Simulation summary

Q: What does AM05 give for Sn6Si3Ge [Cm] (remark: doubtful: it includes the strain energy of another functional's geometry)?
A: The Sn3Si2–Sn3Ge2 mixing energy (Imm2 endmembers as reference) is 1.063 meV atom⁻¹.